DFT results

1. the gas-phase reaction AlMe2Cl(PMe3) → AlMe2Cl + PMe3: a collision-limit estimate on CCSD(T)//PBE0-D3(BJ) (remark: not checked against measurements) upper-limit estimate of log10(k∞ / s⁻¹) at T = 200 °C 7.2, upper-limit estimate of log10(k∞ / s⁻¹) at T = 300 °C 9.1, upper-limit estimate of log10(k∞ / s⁻¹) at T = 400 °C 10.4
2. gas-phase reaction GaBr3(PMe3) → GaBr3 + PMe3: a collision-limit estimate on CCSD(T)//PBE0-D3(BJ) (remark: not checked against measurements) upper-limit estimate of log10(k∞ / s⁻¹) at T = 200 °C 2.4, upper-limit estimate of log10(k∞ / s⁻¹) at T = 300 °C 5.3, upper-limit estimate of log10(k∞ / s⁻¹) at T = 400 °C 7.3
3. gas-phase reaction GaMe2(SiH3) → GaMe(SiH3) + Me: a collision-limit estimate on ωB97M(2)//PBE0-D3(BJ) (remark: not checked against measurements) upper-limit estimate of log10(k∞ / s⁻¹) at T = 200 °C -16.7, upper-limit estimate of log10(k∞ / s⁻¹) at T = 300 °C -10.7, upper-limit estimate of log10(k∞ / s⁻¹) at T = 400 °C -6.4
4. gas-phase reaction SF6 → SF5 + F: a collision-limit estimate on PBE0-D3(BJ) (remark: not checked against measurements) upper-limit estimate of log10(k∞ / s⁻¹) at T = 200 °C -25.8, upper-limit estimate of log10(k∞ / s⁻¹) at T = 300 °C -17.9, upper-limit estimate of log10(k∞ / s⁻¹) at T = 400 °C -12.4